Computed values

DFT-PBE predicts that the hafnium zirconium vanadium oxide Hf2ZrVO8 (Pmm2) has a largest spin moment on one atom of 0.900 μB.
GFN1-xTB (tight binding) predicts that WMoS4 (P-6m2) (at 0.5 GPa) has a volume of 17.2 Å³ per atom.